- Si, cadmium interstitial defect (Cd_{i}), charge +1, spin 1/2, about Td symmetry, nucleus: Si with 4 Si at 2.35 to 2.46 Å and 1 Cd at 2.80 Å, 2.8 Å from the atom with the most spin, mean of 6 alike: hybrid DFT (HSE06) (remark: this charge is never the stable one; probably depends on the cell's size; the isotropic part lacks core polarization) isotropic ²⁹Si hyperfine coupling a -19.0 MHz, axial ²⁹Si hyperfine coupling b (A∥ = a + 2b) 0.16 MHz